DFT results

Formula; Space group; Case; Method; Remark; Result
hcp Co; P63/mmc, No. 194; Pd on a lattice site; GGA-PBEsol; -; "on-site magnetic moment of the solute 0.3 μB; defect-induced magnetic moment change ΔM -1.1 μB"
amorphous Al2O3 with 7.2 OH per nm²; -; "reaction Ru(C6H6)(chd) → Ru(C6H6)* + chd (with further changes of bonds; Ru(C6H6)(chd) = (benzene)(1,3-cyclohexadiene)ruthenium), 1.11 nm² cell, gas at 10 Pa"; transition-state theory on rev-vdW-DF2//r2SCAN+rVV10; "this method missed its lab check on sticking probabilities; a lower path may exist; crowded by its periodic images; includes a surface proton's move; one patch of a glass that a learned potential made; other bonds change too; the slab has a lower form; with estimated vibrations"; decadic logarithm of the rate coefficient in s⁻¹ for reaction out of the adsorbed state at 250 °C -8.1
B4 ZnO with 6.25 uncompensated O vacancies per 100 O sites; -; stress: 0, cell: Zn48O45, polarization switching: homogeneous, path: via layered hexagonal; r2SCAN+rVV10; "this method missed its lab check; real films switch at far lower fields"; "intrinsic coercive field from max. dE/dP along the path, forward switching 18.9 MV/cm; E_c (intrinsic, max. path slope, backward) 18.9 MV/cm"
the gas-phase dissociative electron attachment e⁻ + SiH2Ph → SiHPh + H⁻; -; -; r2SCAN-D4//ωB97X-D3(BJ); not checked against measurements; 0 K thermochemical threshold energy 2.37 eV
gaseous InMeF; -; name: fluoro(methyl)indium; ωB97M-V//ωB97X-D3(BJ); not checked against measurements; "vertical ionization energy 8.19 eV; first adiabatic ionization energy 7.16 eV; VEA 1.58 eV; EA_ad 1.91 eV; anion VDE 2.08 eV"
gas-phase reaction CH3CH2SH + Si(OCH3)(OSiH3)3 → Si(OH)(OSiH3)3 + CH3CH2SCH3; -; "second reactant: a molecular model of a methoxy group; surface modeled: silica"; transition-state theory with Eckart tunneling on PW6B95-D3(BJ)//ωB97X-D3(BJ); not checked against measurements; "log10 of the high-pressure-limit rate constant (cm³ molecule⁻¹ s⁻¹) at 100 °C -54.0; log10 of the high-pressure-limit rate constant (cm³ molecule⁻¹ s⁻¹) at 200 °C -46.0; log10 of the high-pressure-limit rate constant (cm³ molecule⁻¹ s⁻¹) at 300 °C -40.8; log10 of the high-pressure-limit rate constant (cm³ molecule⁻¹ s⁻¹) at 400 °C -37.0"
gaseous YS; -; name: yttrium monosulfide; ωB97M-V without VV10//ωB97X-D3(BJ); not checked against measurements; isotropic static electronic polarizability 23.8 Å3
clean CoSi2(111) with the surface stacking sequence Si/Co/Si; -; "surface Co atom (bonded to 7 Si, and to C of the adsorbate; 1.2 Å below the adsorbate-free surface's top heavy atom) beside intact adsorbed W(CO)6, adsorption density 0.91 nm⁻²"; r2SCAN ΔSCF on r2SCAN+rVV10 geometries; "its lab check passed, but had no case like this; partly dissociated, with a bond stretched by over 18%; at best metastable, as a reacted form is lower"; "ΔE_B(Co 2p3/2) relative to the substrate line 0.04 eV; initial-state Co 2p3/2 chemical shift referenced to the substrate signal 0.08 eV; final-state relaxation term in BE(Co 2p3/2) − BE(substrate Co 2p3/2) -0.04 eV"
clean silicon (100) surface with p(2×2) dimer buckling; -; gain peak (mostly the symmetric C-H stretch of CH3 bonded to C) in the infrared difference spectrum (after less before, reacting groups only, field normal to the surface, 20 cm-1 line width) of the step Hf(NEtMe)4 → Hf(NEtMe)3* + NEtMe*, supercell cross-section 1.2 nm²; r2SCAN+rVV10; the product may have lower forms; harmonic vibrational frequency 3010 cm^-1
aqueous cleavage of the Si-H bond of SiH(SiH3)2-H (a cluster model of silicon) by water (helped by ethylenediamine); -; 1 M etchant, 3 more waters treated explicitly, associative channel; r2SCAN-D4/SMD//B3LYP-D4; this method missed its lab check; "Gibbs free energy barrier at 25 °C (largest rise from the reactants or any preceding minimum) 67.9 kJ mol⁻¹; log10 k (Eyring, per bond, k in s⁻¹, 25 °C, 1 M etchant) 0.9"
(2,4-dimethylpentadienyl)(ethylcyclopentadienyl)ruthenium adsorbed on 4H-SiC(0001), with one OH on each top Si atom; -; coverage 1.02 per nm², intact; ωB97M-V//r2SCAN+rVV10; "not checked against measurements; an idealized termination"; E_ad (negative values indicate attraction to the surface) -0.87 eV
wurtzite CoO(0001) with 5.7 bridging OH per nm² (a model of cobalt's native oxide); -; "reaction HfCl4 → HfCl3* + Cl* at a full inhibitor layer of acetylacetone (enol) (bound by Hacac + OH* → C5H7O2* + H2O; 2.8 per nm²), 1.40 nm² cell, gas at 10 Pa"; transition-state theory on rev-vdW-DF2//r2SCAN+rVV10; "not checked against measurements; an unconfirmed saddle; other bonds change too; the product can fall back, so it assumes a further step that takes 1 s; this method nearly closes the oxide's gap; with estimated vibrations"; "log10(net TOF / s⁻¹) at 150 °C, without competing reactions 4.0; log10(net TOF / s⁻¹) at 250 °C, without competing reactions 3.7; log10(net TOF / s⁻¹) at 350 °C, without competing reactions 3.4"
beta-Si3N4; P63/m, No. 176; Re dopant on a Si site, total magnetic moment 2 μB for q = +1 and 1 μB for q = 0; HISS; such barriers missed their lab check, and real ones can be far lower; "classical hole trapping barrier from configuration-coordinate potential energy curves, defect charge 0 before capture 1.45 eV; Marcus hole-capture barrier, q = 0 1.35 eV"
reaction 3 IrF6(g) + 11/2 SiH2Cl2(g) → Ir3Si(s) + 9/2 SiF4(g) + 11 HCl(g); -; -; ωB97M(2) with measured sublimation enthalpies and rev-vdW-DF2's formation energy of the solid; the same calculation in ωB97M-V missed its lab check; change in enthalpy on reaction, ΔH, at 298 K -38.19 eV
α-quartz SiO2(0001) with 9.7 geminal silanols per nm²; -; recoil ejection of OH from the surface, center-of-mass impulse on OH along the outward normal, with its O atom 0.01 Å below the highest atom and 1 O-Si bond to the substrate, cell area 1.44 nm², T = 0 K; r2SCAN+rVV10 on r2SCAN geometries; not checked against measurements; unrelaxed binding energy of OH (cost of removal as a neutral unit, all atoms fixed) 6.45 eV
perovskite SrTiO3 with 1 substitutional Zn_Ti and 1 V_O in 4 formula units; -; lowest-energy configuration found, relaxed to zero stress, space group Cm; GGA-PBEsol; not checked against measurements; calculated energy gap 1.90 eV